According to PBEsol, a neutral missing aluminum atom in RuPtAl₂ (P4/mmm) (pure-element reservoirs, 32-atom supercell) has a formation energy E_f of 2.76 eV. At the PBEsol level, neutral oxygen at an interstitial site in YCuF₆ (R3̄) (pure-element reservoirs, 32-atom supercell) shows a formation energy E_f of 2.03 eV. At the PET-MAD-S 1.6 (machine-learned potential) level, a neutral indium-on-platinum antisite defect (site 3 of 3) in Pt₈In₂P (P4/mmm) (pure-element reservoirs, 33-atom supercell) shows a formation energy E_f of 0.53 eV. At the MACE-MPA-0+D3(BJ) (machine-learned potential) level, a neutral Cs-on-Rb antisite in CsRbC2 (Pnma) (32-atom cell, from the pure elements) shows a formation energy E_f of 0.23 eV.